We ran DFT (r2SCAN) on La3Cu7Si4 (C2/m) and found that its electron occupation of the 3p subshell per silicon atom is 3.3 and its mean energy of the filled silicon 3p states measured from the Fermi level is -2.79 eV.

We ran DFT (r2SCAN) on ordered CoIn0.5Ga0.5 (P4/mmm) and found that its electron occupation of the 3d subshell per cobalt atom is 8.0, its mean energy of the filled cobalt 3d states measured from the Fermi level is -1.88 eV, its electron occupation of the 5s subshell per indium atom is 1.0, its mean energy of the filled indium 5s states measured from the Fermi level is -6.96 eV, its electron occupation of the 5p subshell per indium atom is 2.3 and its mean energy of the filled indium 5p states measured from the Fermi level is -4.37 eV.

We ran r2SCAN+rVV10 on K4CeY3Se8 (R-3m) and found that its electron occupation of the 4p subshell per selenium atom is 4.9 and its Se 4p-band center vs. VBM (occupied states) is -2.92 eV.

We ran DFT (r2SCAN) on BaPbAl4O8 (Imm2) and found that its electron occupation of the 5p subshell per barium atom is 5.9, its Ba 5p-band center vs. VBM (occupied states) is -10.99 eV, its electron occupation of the 6s subshell per lead atom is 1.8, its Pb 6s-band center vs. VBM (occupied states) is -5.01 eV, its electron occupation of the 6p subshell per lead atom is 0.9 and its Pb 6p-band center vs. VBM (occupied states) is -2.80 eV.

When Ho3Os4Si13 (Pm-3n) is calculated with DFT (r2SCAN), the electron occupation of the 5d subshell per holmium atom is 2.1, the mean energy of the filled holmium 5d states measured from the Fermi level is -3.20 eV, the electron occupation of the 5d subshell per osmium atom is 7.3, the mean energy of the filled osmium 5d states measured from the Fermi level is -3.21 eV, the electron occupation of the 3p subshell per silicon atom is 2.7 and the mean energy of the filled silicon 3p states measured from the Fermi level is -4.00 eV.

When KMnScF6 (P-31c) is calculated with r2SCAN+U, the electron occupation of the 2p subshell per fluorine atom is 5.7 and the F 2p-band center vs. VBM (occupied states) is -3.96 eV.

We ran DFT (r2SCAN) on HoCoGa (Pnma) and found that its electron occupation of the 4p subshell per gallium atom is 2.5 and its mean energy of the filled gallium 4p states measured from the Fermi level is -2.43 eV.

We ran DFT (r2SCAN) on Y2Pt3Al5 (Cmc2_1) and found that its electron occupation of the 4d subshell per yttrium atom is 2.2, its mean energy of the filled yttrium 4d states measured from the Fermi level is -2.70 eV, its electron occupation of the 5d subshell per platinum atom is 9.0, its mean energy of the filled platinum 5d states measured from the Fermi level is -4.04 eV, its electron occupation of the 3p subshell per aluminum atom is 2.2 and its mean energy of the filled aluminum 3p states measured from the Fermi level is -3.34 eV.

We ran DFT (r2SCAN) on Y5Co19 (R-3m) and found that its electron occupation of the 4d subshell per yttrium atom is 2.4, its mean energy of the filled yttrium 4d states measured from the Fermi level is -2.65 eV, its electron occupation of the 3d subshell per cobalt atom is 7.8 and its mean energy of the filled cobalt 3d states measured from the Fermi level is -2.74 eV.

We ran DFT (r2SCAN) on Sc4Nb2Ga3C3 (C2/c) and found that its electron occupation of the 3d subshell per scandium atom is 1.7, its mean energy of the filled scandium 3d states measured from the Fermi level is -2.14 eV, its electron occupation of the 4d subshell per niobium atom is 4.0, its electron occupation of the 4s subshell per gallium atom is 1.2, its mean energy of the filled gallium 4s states measured from the Fermi level is -5.91 eV and its electron occupation of the 4p subshell per gallium atom is 2.3.

When Cu2SnO3 (Imm2) is calculated with DFT (r2SCAN), the electron occupation of the 2p subshell per oxygen atom is 5.1 and the mean energy of the filled oxygen 2p states measured from the Fermi level is -5.57 eV.

We ran DFT (r2SCAN) on Ca3Ru (Pnma) and found that its electron occupation of the 4d subshell per ruthenium atom is 8.4 and its mean energy of the filled ruthenium 4d states measured from the Fermi level is -0.92 eV.

When Sc3AgAl3Sn2 (P-62m) is calculated with DFT (r2SCAN), the electron occupation of the 5s subshell per tin atom is 1.3, the mean energy of the filled tin 5s states measured from the Fermi level is -8.33 eV, the electron occupation of the 5p subshell per tin atom is 3.1 and the mean energy of the filled tin 5p states measured from the Fermi level is -3.23 eV.

When Ca2Rh2Al (Immm) is calculated with DFT (r2SCAN), the electron occupation of the 4d subshell per rhodium atom is 8.8, the mean energy of the filled rhodium 4d states measured from the Fermi level is -2.11 eV, the electron occupation of the 3p subshell per aluminum atom is 2.2 and the mean energy of the filled aluminum 3p states measured from the Fermi level is -2.85 eV.

We ran r2SCAN+rVV10 on Ba2CaP2 (P21/c) and found that its electron occupation of the 5p subshell per barium atom is 6.0, its Ba 5p-band center vs. VBM (occupied states) is -12.92 eV, its electron occupation of the 3p subshell per phosphorus atom is 5.0 and its P 3p-band center vs. VBM (occupied states) is -0.74 eV.

We ran DFT (r2SCAN) on Zr2Zn3Sn (Fmmm) and found that its electron occupation of the 4d subshell per zirconium atom is 3.6, its mean energy of the filled zirconium 4d states measured from the Fermi level is -1.99 eV, its electron occupation of the 3d subshell per zinc atom is 9.9, its mean energy of the filled zinc 3d states measured from the Fermi level is -7.60 eV, its electron occupation of the 5s subshell per tin atom is 1.4 and its mean energy of the filled tin 5s states measured from the Fermi level is -8.50 eV.

When BiGaGeO5 (C2/c) is calculated with DFT (r2SCAN), the electron occupation of the 6s subshell per bismuth atom is 1.8, the Bi 6s-band center vs. VBM (occupied states) is -8.10 eV, the electron occupation of the 6p subshell per bismuth atom is 1.2, the Bi 6p-band center vs. VBM (occupied states) is -3.59 eV, the electron occupation of the 4s subshell per gallium atom is 0.5 and the Ga 4s-band center vs. VBM (occupied states) is -6.13 eV.

When RhBi4Te (C2/c) is calculated with r2SCAN+rVV10, the electron occupation of the 4d subshell per rhodium atom is 8.4, the mean energy of the filled rhodium 4d states measured from the Fermi level is -2.89 eV, the electron occupation of the 6s subshell per bismuth atom is 1.9, the mean energy of the filled bismuth 6s states measured from the Fermi level is -11.04 eV, the electron occupation of the 6p subshell per bismuth atom is 2.9 and the mean energy of the filled bismuth 6p states measured from the Fermi level is -3.25 eV.

When C24H28Nd2O26 (P-1) is calculated with r2SCAN+rVV10, the electron occupation of the 2p subshell per oxygen atom is 4.8 and the O 2p-band center vs. VBM (occupied states) is -5.07 eV.

When DyCoSi (Pnma) is calculated with DFT (r2SCAN), the electron occupation of the 5d subshell per dysprosium atom is 2.4, the mean energy of the filled dysprosium 5d states measured from the Fermi level is -2.58 eV, the electron occupation of the 3d subshell per cobalt atom is 7.9, the mean energy of the filled cobalt 3d states measured from the Fermi level is -1.91 eV, the electron occupation of the 3p subshell per silicon atom is 3.0 and the mean energy of the filled silicon 3p states measured from the Fermi level is -3.02 eV.

We ran r2SCAN+rVV10 on ZrBi2 (I4/mcm) and found that its electron occupation of the 4d subshell per zirconium atom is 3.2, its mean energy of the filled zirconium 4d states measured from the Fermi level is -2.01 eV, its electron occupation of the 6s subshell per bismuth atom is 1.7, its mean energy of the filled bismuth 6s states measured from the Fermi level is -11.11 eV, its electron occupation of the 6p subshell per bismuth atom is 3.3 and its mean energy of the filled bismuth 6p states measured from the Fermi level is -2.88 eV.

When Sc2AgAu (P4/mmm) is calculated with DFT (r2SCAN), the electron occupation of the 3d subshell per scandium atom is 1.9, the mean energy of the filled scandium 3d states measured from the Fermi level is -2.09 eV, the electron occupation of the 4d subshell per silver atom is 9.7, the mean energy of the filled silver 4d states measured from the Fermi level is -5.40 eV, the electron occupation of the 5d subshell per gold atom is 9.6 and the mean energy of the filled gold 5d states measured from the Fermi level is -5.17 eV.

When Zr4Cu3 (I4/mmm) is calculated with DFT (r2SCAN), the electron occupation of the 4d subshell per zirconium atom is 3.2, the mean energy of the filled zirconium 4d states measured from the Fermi level is -1.67 eV, the electron occupation of the 3d subshell per copper atom is 9.7 and the mean energy of the filled copper 3d states measured from the Fermi level is -3.39 eV.

When thorium tetraboride (P4/mbm) is calculated with DFT (r2SCAN), the electron occupation of the 6d subshell per thorium atom is 2.3, the mean energy of the filled thorium 6d states measured from the Fermi level is -4.36 eV, the electron occupation of the 5f subshell per thorium atom is 0.7, the mean energy of the filled thorium 5f states measured from the Fermi level is -2.38 eV, the electron occupation of the 2p subshell per boron atom is 2.3 and the mean energy of the filled boron 2p states measured from the Fermi level is -5.26 eV.